First-principles data

formula & system & theory & remark & result \\
\hline
MeOH adsorbed on fluorinated monoclinic HfO2(-111), with 18.3 F per nm² & molecularly adsorbed at 0.76 per nm² & RPA+rSE@PBEsol//r2SCAN+rVV10 & not checked against measurements; the surface is metastable, as it has a lower form; a bond of the surface opens & adsorption energy (negative if bound) -1.32 eV \\
AlEt3 adsorbed on a free monolayer of h-BN & molecularly adsorbed at 0.74 per nm² & rev-vdW-DF2//r2SCAN+rVV10 & not checked against measurements; counts from the monomer, though the vapour can be largely dimers & adsorption energy (negative if bound) -0.66 eV \\
SiH$_2$Cl$_2$/Mo(110) adsorption system & - & optB88-vdW//rev-vdW-DF2 & the same calculation in rev-vdW-DF2 missed its lab check; some starts fell apart, so it may be short-lived & adsorption energy (negative if bound) -2.44 eV; formation energy (against HCl(g), SiH4(g) and H2(g)) -4.08 eV \\
Al(CH3CH(CH2)CH3)2(N(CH3)2) adsorbed on Al-terminated Al3Ta(110) & - & optB88-vdW//rev-vdW-DF2 & the same calculation in rev-vdW-DF2 missed its lab check & adsorption energy (negative if bound) -2.13 eV; formation energy (against Al(s), CH4(g), NH3(g) and H2(g)) 4.33 eV \\
tricarbonyl(1,3-cyclohexadiene)ruthenium adsorbed on α-cristobalite SiO2(101) with 4.9 single silanols per nm² & coverage 0.61 per nm², intact & ωB97M-V//r2SCAN+rVV10 & the same calculation in r2SCAN+rVV10 missed its lab check & adsorption energy (negative if bound) -0.70 eV \\
HCOOH/Ru(10$\bar{1}$1) adsorption system & - & rev-vdW-DF2 & this method missed its lab check & adsorption energy (negative if bound) -1.08 eV; formation energy (against H2O(g), CH4(g) and H2(g)) 0.89 eV \\
phenol adsorbed on amorphous Al2O3 with 7.2 OH per nm² & molecularly adsorbed at 0.90 per nm² & r2SCAN+rVV10 & not checked against measurements; one small patch, and a learned potential made the glass; the surface is metastable, as it has a lower form & adsorption energy (negative if bound) -1.19 eV \\
adsorbed TaI$_5$ on bare Cu(111) & molecularly adsorbed at 1.14 per nm² & vdW-DF2 & the same calculation in r2SCAN+rVV10 missed its lab check & adsorption energy (negative if bound) -1.16 eV \\
NH$_3$ adsorbed on the β-Si$_3$N$_4$(0001) surface bearing 6.0 F and 6.0 NH groups per nm² & molecularly adsorbed at 0.67 per nm² & r2SCAN+rVV10 & not checked against measurements & adsorption energy (negative if bound) -0.44 eV \\
SiI3CH2CHCH2 adsorbed on Si-terminated CoSi2(111) & - & optB88-vdW//rev-vdW-DF2 & the same calculation in rev-vdW-DF2 missed its lab check & adsorption energy (negative if bound) -0.90 eV; formation energy (against CH4(g), SiH4(g), HI(g) and H2(g)) -0.19 eV \\
PH$_3$ adsorbed on fluorinated rutile SnO$_2$(110) with 4.7 terminal and 4.7 bridging F per nm² & molecularly adsorbed at 0.78 per nm² & HSE06-D3//r2SCAN+rVV10 & not checked against measurements; depends on the slab's thickness; at best metastable, as a reacted form is lower in r2SCAN+rVV10 & adsorption energy (negative if bound) -0.39 eV \\
H adatom on clean MgO(100) & adsorbate density 0.71 nm^-2 & HSE06-D3//r2SCAN+rVV10 & not checked against measurements & adsorption energy (negative if bound) -0.62 eV; adsorption energy (against half a free H2 molecule) 1.64 eV \\
atomic N adsorbed on θ-TaN(0001), with a full layer of NH in the places of the next N & adsorbate density 1.12 nm^-2 & RPA@PBEsol//r2SCAN+rVV10 & not checked against measurements; an idealized termination; a bond of the surface opens & adsorption energy (negative if bound) -3.14 eV \\
SiH$_2$Cl$_2$ adsorbed on the clean p(2×2) Si$_{0.5}$Ge$_{0.5}$(100) surface with buckled dimers & molecularly adsorbed at 0.82 per nm² & rev-vdW-DF2//r2SCAN+rVV10 & the same calculation in r2SCAN+rVV10 missed its lab check; one random arrangement of the alloy; at best metastable, as a reacted form is lower in r2SCAN+rVV10 & adsorption energy (negative if bound) -0.42 eV \\
SiH4 adsorbed on GaAs(100)-(2×2), ending in As dimers with one H each & coverage 0.78 per nm², intact & ωB97M-V//r2SCAN+rVV10 & not checked against measurements & adsorption energy (negative if bound) -0.32 eV \\
SiCl$_3$N(C(CH$_3$)(NCH(CH$_3$)$_2$))(CH(CH$_3$)$_2$)(ads) on CoSi(100) with Co/Si surface termination & - & RPBE//rev-vdW-DF2 & the same calculation in rev-vdW-DF2 missed its lab check; a lower, chelated state may have been missed & adsorption energy (negative if bound) 0.98 eV; formation energy (against CH4(g), NH3(g), SiH4(g), HCl(g) and H2(g)) 7.11 eV \\
SiH$_3$(NiPr$_2$) adsorbed at the bare ($\bar{1}$11) face of monoclinic ZrO$_2$ & molecularly adsorbed at 0.75 per nm² & r2SCAN+rVV10 & not checked against measurements & adsorption energy (negative if bound) -1.26 eV \\
Ni(CO)4 adsorbed on Al/Ni-terminated NiAl(110) precovered with 4.3 C2H5 per nm² & 0.94 nm² cell & RPBE//rev-vdW-DF2 & the same calculation in rev-vdW-DF2 missed its lab check on clean surfaces & adsorption energy (negative if bound) 0.67 eV \\
CH$_2$CHCH$_2$-precovered Rh(111) (2.0 CH$_2$CHCH$_2$ per nm²) with adsorbed O$_2$ & in-plane cell area 1.01 nm² & optB88-vdW//rev-vdW-DF2 & the same calculation in rev-vdW-DF2 missed its lab check on clean surfaces & adsorption energy (negative if bound) -1.89 eV \\
EtSH adsorbed on hydroxylated wurtzite ZnO(10-10), with 3.0 terminal OH, 3.0 bridging OH and 3.0 H2O per nm² & molecularly adsorbed at 0.75 per nm² & RPBE-D3//r2SCAN+rVV10 & not checked against measurements; at best metastable, as a reacted form is lower in r2SCAN+rVV10 & adsorption energy (negative if bound) -0.53 eV \\
MoCl5 adsorbed on bare RuO2(110) & coverage 0.85 per nm², intact & vdW-DF2 & the same calculation in r2SCAN+rVV10 missed its lab check; at best metastable, as a reacted form is lower in r2SCAN+rVV10 & adsorption energy (negative if bound) -1.76 eV \\
SiI$_3$N(C(CH$_3$)(NCH(CH$_3$)$_2$))(CH(CH$_3$)$_2$)(ads) on NiSi(111) with Ni/Si surface termination & - & rev-vdW-DF2 & this method missed its lab check; a lower, chelated state may have been missed & adsorption energy (negative if bound) -0.70 eV; formation energy (against CH4(g), NH3(g), SiH4(g), HI(g) and H2(g)) 3.38 eV \\
CO adsorbed on GaN(0001), with NH2 on three in four of the top Ga atoms and NH3 on the rest & coverage 0.95 per nm², intact & ωB97M-V//r2SCAN+rVV10 & not checked against measurements; the slab has an unscreened polarization field & adsorption energy (negative if bound) -0.14 eV \\
GaEt3 adsorbed on bare TiN(111), ending in Ti & coverage 1.08 per nm², intact & vdW-DF2 & the same calculation in r2SCAN+rVV10 missed its lab check; at best metastable, as a reacted form is lower in r2SCAN+rVV10 & adsorption energy (negative if bound) -1.60 eV \\
Si2H6 adsorbed on Si-terminated ZrSi2(021) (axes c < a < b) & - & RPBE//rev-vdW-DF2 & the same calculation in rev-vdW-DF2 missed its lab check; a pose with a barely broken bond is lower; some starts fell apart, so it may be short-lived & adsorption energy (negative if bound) 0.39 eV; formation energy (against SiH4(g) and H2(g)) 0.51 eV \\
MoOCl4 adsorbed on bare Ir(111) & coverage 0.98 per nm², intact & r2SCAN+rVV10 & this method missed its lab check; partly dissociated, with a bond stretched by over 18%; at best metastable, as a reacted form is lower in r2SCAN+rVV10 & adsorption energy (negative if bound) -3.45 eV \\
freestanding WSe$_2$ monolayer with adsorbed TiCl$_4$ & molecularly adsorbed at 0.66 per nm² & RPBE-D3//r2SCAN+rVV10 & not checked against measurements & adsorption energy (negative if bound) -0.52 eV \\
CO on the Si-terminated (10$\bar{1}$2) surface of NbSi$_2$ & - & RPBE//rev-vdW-DF2 & the same calculation in rev-vdW-DF2 missed its lab check & adsorption energy (negative if bound) -1.02 eV; formation energy (against CH4(g), H2O(g) and H2(g)) 1.70 eV \\
cyclo[CH(SiH$_3$)CHCHCHCH]* on Si-terminated tetragonal MoSi$_2$(112) & - & optB88-vdW//rev-vdW-DF2 & the same calculation in rev-vdW-DF2 missed its lab check & adsorption energy (negative if bound) -1.74 eV; formation energy (against SiH4(g), CH4(g) and H2(g)) 4.22 eV \\
CF2 adsorbed on bare hexagonal La2O3(0001) & coverage 0.83 per nm², intact & HSE06-D3//r2SCAN+rVV10 & not checked against measurements; at best metastable, as a reacted form is lower in r2SCAN+rVV10 & adsorption energy (negative if bound) -2.02 eV \\
EtSH adsorbed on Si(111), with one H on each top Si atom & coverage 0.87 per nm², intact & RPBE-D3//r2SCAN+rVV10 & not checked against measurements & adsorption energy (negative if bound) -0.27 eV \\
SiF2 adsorbed on bare anatase TiO2(101) & coverage 0.86 per nm², intact & RPBE-D3//r2SCAN+rVV10 & not checked against measurements; the gap nearly closes, so it's sensitive to the cell and method & adsorption energy (negative if bound) -2.75 eV \\